Computed values

1. tetragonal Ba₄CaSiOTe₂ in #140: r²SCAN+rVV10 bulk modulus 33 GPa
2. trigonal ordered Ga₀.₂₅Al₀.₇₅N in #156: r2SCAN bulk modulus 208 GPa
3. orthorhombic vanadium pentoxide in #58: r2SCAN bulk modulus 47 GPa [experiment: V2O5 (Pmmn): bulk modulus 50 GPa]
4. hexagonal Ba₃PdRu₂O₉ in #194: r2SCAN bulk modulus 113 GPa
5. Na2Si4O9 in P21/c: r²SCAN+rVV10 bulk modulus 38 GPa
6. Ca3SiO in Pm-3m: r2SCAN bulk modulus 66 GPa
7. monoclinic Y₅HfN₆ in #12: r2SCAN bulk modulus 186 GPa
8. orthorhombic K₂Au₂TiTe₄ in #21: r²SCAN+rVV10 bulk modulus 29 GPa
9. cubic LiMg₃Pd₈Sn₄ in #221: r2SCAN bulk modulus 123 GPa
10. monoclinic Sr₄Ce₄O₁₁(O₂) in #6: r2SCAN bulk modulus 117 GPa
11. fcc lanthanum in #225: PBEsol bulk modulus 27 GPa [experiment: bulk modulus 24.8 GPa (fcc)]
12. orthorhombic CaTaAsO₆ in #33: r2SCAN bulk modulus 155 GPa
13. Yb(OH)Cl in P63mc: r²SCAN+rVV10 bulk modulus 52 GPa
14. triclinic Pt₁₀As₃Te₁₇ in #2: r2SCAN bulk modulus 45 GPa
15. orthorhombic TiRu₂OsAl₂ in #65: r2SCAN bulk modulus 234 GPa
16. PdV2O6 in P-1: r²SCAN+U bulk modulus 77 GPa